First-principles data

Cu [Fm-3m], Co_Cu-B_i pair, 108-site supercell, 4.04 Å apart, sharing 1 host neighbour, B beside 6 Cu / r²SCAN (remark: not checked against measurements; the lone B has another site of nearly the same energy; a lower filling of the d orbitals may be missing) / binding energy (positive for attraction): 0.003 eV
AlOs [Pm-3m], Pt diffusing by the vacancy mechanism, on Al's site, paired with a vacancy of Al / r²SCAN (remark: not checked against measurements; a lower, disordered structure isn't counted; an upper bound; activation energies built on it missed their lab check) / migration barrier in all three dimensions: 4.34 eV / maximum saddle-point energy of the dopant-moving jumps, with the lowest dopant–vacancy pair as zero: 1.67 eV
initially bare Si(111), with adatoms and rest atoms (2×2), after adsorbing 7.8 Br per nm², removal of one surface atom as SiBr(g), 1.53 nm² cell / rev-vdW-DF2//r²SCAN+rVV10 (remark: not checked against measurements; a rebuilt layer, which a real surface needn't reach; an upper bound) / energy of removal at the most favourable site found, using surface ligands where any are needed: 4.22 eV
alpha-Al<sub>2</sub>O<sub>3</sub> [R-3c], Os dopant on an Al site, charge -2, spin 1/2, about C1 symmetry, nucleus: O with 4 Al at 1.79 to 2.08 Å, 4.34 Å from the atom with the most spin / PBEsol on HSE06 geometries (remark: this charge is never the stable one) / isotropic hyperfine parameter a for ¹⁷O: -17.0 MHz / axial component of the ¹⁷O hyperfine tensor, (A∥ − A<sub>iso</sub>)/2: -0.55 MHz / ¹⁷O quadrupolar coupling constant C<sub>Q</sub>: -2.10 MHz / spin density integrated over the atom's Voronoi cell: 0.006 electrons
gaseous GaH2(OMe), name: dihydrido(methoxo)gallium / binary-encounter-Bethe (BEB) theory on Hartree-Fock orbitals with an ωB97M-V threshold (remark: not checked against measurements) / electron-impact ionisation rate coefficient for Maxwellian electrons at kT = 2 eV: 1.5e-16 m³/s / electron-impact ionisation rate coefficient for Maxwellian electrons at kT = 3 eV: 1.3e-15 m³/s / electron-impact ionisation rate coefficient for Maxwellian electrons at kT = 5 eV: 9.3e-15 m³/s
bare TiN(100), ordered monolayer of the carboxylic acid C12H22O2 (R-COOH → RCOO* + ½ H2, R = undec-10-enyl) / optB88-vdW on rev-vdW-DF2 geometries (remark: this kind of calculation missed its lab check) / molecular areal density of lowest energy per molecule (candidates 3.2, 3.74 and 4.48): 4.48 molecules/nm²
amorphous Al2O3 on amorphous InGaZnO4, Zn atom (bonded to 3 O at 1.91 to 2.11 Å and 1 S at 2.27 Å; bonded to the added S; 1.7 Å into the amorphous InGaZnO4 from the interface) at an O vacancy with added S (charge 0; 2.6 Å into the amorphous InGaZnO4 from the interface) in a stack / HSE06 ΔSCF (remark: atoms' shifts narrowly missed their lab check; one small model of the interface) / core-level shift (CLS) of Zn 2p from its mean binding energy inside the pristine (defect-free) amorphous InGaZnO<sub>4</sub>: 0.33 eV
β-N<sub>4</sub>Si<sub>3</sub>, Hg dopant on a Si site, charge +1, spin 3/2, about C1 symmetry, nucleus: Si with 4 N at 1.71 to 1.74 Å, 1.74 Å from the atom with the most spin, the higher in isotropic coupling's size of 2 such / DD-PBE0 on HSE06 geometries (remark: the ground state is unsure) / spin density integrated over the atom's Voronoi cell: 0.000 electrons
wurtzite GaN [P63mc], Mn on Ga's site next to interstitial H, charge +1, spin 2, about Cs symmetry, nucleus: Ga with 4 N at 1.91 to 1.99 Å and 1 Mn at 2.72 Å, 2.72 Å from the atom with the most spin, mean of 2 alike / DD-PBE0 on HSE06 geometries (remark: the isotropic part lacks core polarization) / ⁶⁹Ga isotropic hyperfine coupling: 8.55 MHz / ⁶⁹Ga anisotropic hyperfine parameter b (A∥ = a + 2b): 1.02 MHz
bilayer of H-WSeTe (Se-W-Te from the bottom) on H-WSeTe (Te-W-Se from the bottom) in AbA BcB stacking, sites lettered from the bottom, anions in capitals / HSE06 on r²SCAN+rVV10 geometries (remark: not checked against measurements) / valence band edge E<sub>v</sub> at the zone centre relative to the vacuum above the top surface: -4.473 eV / proportion of the valence-band-edge state localised in layer 1 from the bottom: 48 % / proportion of the valence-band-edge state localised in layer 2 from the bottom: 52 % / E<sub>CBM</sub>(K) − E<sub>vac</sub> (top side): -3.165 eV / CBM weight on layer 1 from the bottom: 100 % / CBM weight on layer 2 from the bottom: 0.00 %
a shorted capacitor of polar (Pca21) Hf0.5Zr0.5O2 (001) between Ti-ended TiN(111) electrodes, 8 cation planes thick, ordered alloy, rock-salt TiN strained to fit the film, abrupt single-domain model, polarization counted from cubic fluorite, with Al in place of the metal of the electrode's first plane at its top interface, polarized away from the top interface / RPBE on r²SCAN+rVV10 geometries (remark: the same calculation in HSE06 missed its lab check; the film became distorted at an interface) / n-type Schottky barrier with polarisation pointing away from the interface: 0.71 eV / electron Schottky barrier height with polarization pointing toward the interface: 0.31 eV / E<sub>F</sub> − E<sub>V</sub> at the interface that the polarisation points away from: 3.41 eV / hole Schottky barrier height with polarization pointing toward the interface: 3.81 eV
BN [F-43m], defect pair of a B-site vacancy and a C dopant on a N site, charge 0, C3v symmetry, atom: the defect's C, with 3 B as neighbours / PBEsol at r²SCAN's lattice / Einstein wavenumber ν̃_E in the stiffest direction with the remaining atoms held fixed: 954 cm⁻¹